Calculated properties

[r2SCAN] Ba4ZnHgO6 (Cc): energy relative to the composition-weighted average of Ba2ZnO3 and Ba2HgO3 in their C2/c forms = 9.422 meV per atom